Task: estimate the MACE-MPA-0 (machine-learned potential) result for MgNi2In4 (10-11) (R-3m, rhombohedral) (thickness t = 11.1 Å).
Answer: surface energy 0.67 J/m²